Simulation summary

[DFT-PBE] tetragonal Ba2Br2O2Pd (space group I4/mmm): total magnetic moment per atom = 0.00 Bohr magnetons per atom
[r2SCAN+U] orthorhombic Ba2MoO6Y (space group Immm): total magnetic moment per atom = 0.00 Bohr magnetons per atom
[DFT-r2SCAN] orthorhombic La3Pd2Sn3 (space group Cmcm): total magnetic moment per atom = 0.00 Bohr magnetons per atom
[DFT-PBE] orthorhombic CsKPt (space group Pnma): total magnetic moment per atom = 0.00 Bohr magnetons per atom
[r2SCANh] cubic K3Rh (space group Fm-3m): total magnetic moment per atom = 0.00 Bohr magnetons per atom
[r2SCANh] trigonal BaLi2P2Sr (space group P-3m1): total magnetic moment per atom = 0.00 Bohr magnetons per atom
[DFT-HSE06] tetragonal AgCd2GaO4 (space group I-42m): total magnetic moment per atom = 0.00 Bohr magnetons per atom
[DFT-r2SCAN] orthorhombic MgB2O4 (magnesium metaborate) (space group C2221): total magnetic moment per atom = 0.00 Bohr magnetons per atom
[DFT-r2SCAN] orthorhombic Co4Sn3Zr3 (space group Imm2): total magnetic moment per atom = 0.00 Bohr magnetons per atom
[DFT-PBE] tetragonal AsPd5Tl (space group P4/mmm): total magnetic moment per atom = 0.00 Bohr magnetons per atom
[DFT-r2SCAN] rhombohedral Ag4Yb3 (space group R-3): total magnetic moment per atom = 0.00 Bohr magnetons per atom
[HSEsol] LiBaP (space group P-6m2): total magnetic moment per atom = 0.00 Bohr magnetons per atom